Task: estimate the DFT (r2SCAN) result for an extra B atom in amorphous MoN (in one cell, at the most stable site, with nearby atoms N 1.46, N 1.50, Mo 2.30, Mo 2.41, Mo 2.48, Mo 2.51, Mo 2.56, Mo 2.61 Å away) (remark: a learned potential made the glass).
Answer: vibrational frequency of B in the fixed host (lowest of three modes) 397 cm⁻¹, vibrational frequency of B in the fixed host (middle of three modes) 603 cm⁻¹ and vibrational frequency of B in the fixed host (highest of three modes) 927 cm⁻¹

Task: estimate the transition-state theory on rev-vdW-DF2//r2SCAN+rVV10 result for the reaction Ru(PhEt)(Et-chd) → Ru(PhEt)* + Et-chd* (Ru(PhEt)(Et-chd) = (1-ethyl-1,4-cyclohexadiene)(ethylbenzene)ruthenium) at a full inhibitor layer of pyridine (bound by pyridine → C5H4N* + ½ H2; 4.5 per nm²), less one molecule per cell, on bare TiN(100) (1.78 nm² cell, gas at 10 Pa) (remark: not checked against measurements; from a constrained structure, not a true saddle; its electronic state is in doubt; the final products' energy is unknown; with estimated vibrations).
Answer: log10 of the net rate per site in s⁻¹, ignoring competing reactions (150 °C) -50.8, log10 of the net rate per site in s⁻¹, ignoring competing reactions (250 °C) -41.4 and log10 of the net rate per site in s⁻¹, ignoring competing reactions (350 °C) -34.9

Q: What does r2SCAN ΔSCF on r2SCAN+rVV10 geometries give for a surface Ru atom (bonded to 6 Al and 4 Ru, and to Cl of the adsorbate; 0.1 Å above the adsorbate-free surface's top heavy atom; one of 3 alike) beside reacted TaCl5 (split into Cl4Ta (on Al and Ru) and Cl (on Al and Ru)) on bare RuAl(110) (coverage 1.00 per nm²) (remark: its lab check passed, but had no case like this; other products may be lower)?
A: The core-level Ru 3d5/2 binding-energy shift (relative to the substrate's own line) is 0.02 eV, the initial-state part of the Ru 3d5/2 shift (relative to the substrate's own line) is 0.18 eV and the final-state (screening) part of the Ru 3d5/2 shift (relative to the substrate's own line) is -0.16 eV.

Q: What does HSE06 on r2SCAN geometries give for a Zn atom (bonded to 4 O; 2.68 Å from the defect) (the lower in coupling of 2 such) at interstitial H (charge +1; as a hydroxyl; nearest metals Zn at 2.5 Å, Zn at 2.5 Å, Zn at 2.5 Å, Zn at 2.6 Å and Zn at 2.7 Å) in a-InZnO (In:Zn = 1:3) (remark: such values missed their lab check; a learned potential made the glass; the sign means little, as η is near 1)?
A: The quadrupole coupling C_Q of ⁶⁷Zn is -17.2 MHz.